Simulation summary

Task: estimate the r²SCAN result for ordered Ta0.5Nb0.5N in P3m1, No. 156.
Answer: mean atomic volume 10.6 Å³/atom

Q: What does GGA-PBEsol give for Rb2MoO4 in C2/m (+1.5% uniaxial strain along [100])?
A: The harmonic mean of the directional hole effective masses is 3.684 m₀, the strain energy Es is 0.410 meV per atom and the σ_uniaxial (tensile > 0) is 0.554 GPa.

Q: What does PET-OMAD-S (machine-learned potential) give for ZrNbN2 in Pmm2, No. 25 (remark: without LO-TO splitting)?
A: The ω_max(Γ) is 548 cm^-1.

Q: What does GGA-PBE give for VSTe in P-3m1, No. 164?
A: The total magnetic moment per atom is 0.20 Bohr magnetons per atom.

Q: What does r²SCAN give for hcp Y in P63/mmc (-1.2% biaxial strain in the (0001) plane) (remark: doubtful)?
A: The average electron speed at the Fermi level is 2.708 10⁵ m/s.

Q: What does HSE06@PBE give for KCNTe in Pbcm?
A: The calculated energy gap is 3.73 eV.

Task: estimate the LDA result for BaCuHfO4 in I4mm, No. 107 (remark: doubtful).
Answer: DOS within ~0.2 eV of EF 0.116 states/eV per atom

Q: What does GGA-PBEsol give for Ge2N2O in Cc, No. 9 (uniaxial strain ε = +1% along [010])?
A: The electron band mass is 0.31 m₀.

Task: estimate the PET-OMat-S (machine-learned potential) result for MnPdNiIn in F-43m, No. 216.
Answer: ΔEf -0.22 eV atom⁻¹

Task: estimate the r²SCAN result for Zn3GaPAs2 in P-6m2, No. 187 (in the Zn3InPAs2 lattice).
Answer: DOS within ~0.2 eV of EF 0.536 states/eV per atom

Task: estimate the GGA-PBEsol result for TaNbSiGe in Pmm2, No. 25.
Answer: a-axis lattice constant 3.206 Å, b-axis lattice constant 8.114 Å, c 4.953 Å, crystal density 9.655 g cm⁻³, nearest-neighbor distance averaged over all atoms 2.664 Å and shortest Si–neighbor distance in the first coordination shell 2.645 Å

Task: estimate the r²SCAN result for KCaCO3F in P-6m2 (-2% biaxial strain in the (0001) plane).
Answer: electron band mass 0.61 m₀